Simulation summary

Compound; Symmetry; Case; Theory; Result
Cd2 Hg2 S3 Se1; No. 25; SL with (m, n) = (2, 2); PET-OMat-S (machine-learned potential); "shear modulus (Hill average) 16.44 GPa; Young's modulus (Hill average) 44.34 GPa"
Al2 As1 P1; No. 156; SL with (m, n) = (3, 3); GFN1-xTB (tight binding); elastic Debye temperature 387.6 K
molybdenum ditelluride (MoTe2); -; sheet, bilayer, 180° twist, Te above a hollow site; DFT (LDA); electron affinity 4.0 eV
Ge1 Si1; No. 51; SL with (m, n) = (2, 2); Tersoff (force field); bulk modulus 86 GPa